Computed values

## Ba$_2$SeTe(100) slab (Pmmn, #59), 11.9 Å film
GW (G₀W₀@PBE) results
calculated band gap: 2.83 eV

## WNi$_3$(0001) slab (P6$_3$/mmc, #194), 6.3 Å film
PBEsol results
calculated band gap: 0.00 eV

## Sc$_4$AlInSi$_4$ (P4/m, #83)
HSE06 results
calculated band gap: 0.00 eV

## MgCd$_2$S$_3$(001) slab (Immm, #71), 11.3 Å film
WC results
calculated band gap: 0.46 eV

## FeCr$_2$S$_4$(010) slab (C2/m, #12), 7.8 Å film
SCAN+rVV10 results
calculated band gap: 0.00 eV

## YZn$_3$, thin (001)-oriented layer, about 10 Å thick, with Cd for the outermost Zn
HSE06 results
calculated band gap: 0.00 eV

## SnTeS$_4$ (Pmn2$_1$, #31), freestanding sheet, 3 layers
rVV10 results
calculated band gap: 0.59 eV

## Nb$_2$W(001) slab (I4/mmm, #139), 19.4 Å film
PBEsol results
calculated band gap: 0.00 eV

## CdSnZn2Te4 (C2/m), (100) surface, 13.7 Å film
HSE06 results
calculated band gap: 0.00 eV

## YbCuAs2 (P4/nmm), (100) surface, 9.7 Å film
HSE06 results
calculated band gap: 0.00 eV

## A15 Nb$_3$Pb (Pm$\bar{3}$n, #223)
optPBE-vdW results
calculated band gap: 0.00 eV
experiment: band gap 0 eV (A15, a metal, no gap)

## La$_2$Ir$_2$ZnPd (C2/m, #12)
HSE12s results
calculated band gap: 0.00 eV

## Fe$_3$B (Pnma, #62)
GAM results
calculated band gap: 0.00 eV

## La$_2$ScGe$_2$ (P4/mbm, #127)
HISS+SOC results
calculated band gap: 0.00 eV

## Ti$_2$Se$_3$(10$\bar{1}$1) slab (R$\bar{3}$c, #167), 10.3 Å film
r²SCAN+D3(BJ)-ATM results
remark: doubtful: the gap is so narrow that the bands may be crossed or inverted
calculated band gap: 0.02 eV

## BaCu$_4$As$_2$(10$\bar{1}$0) slab (R$\bar{3}$m, #166), 3.6 Å film
HSE06 results
calculated band gap: 0.00 eV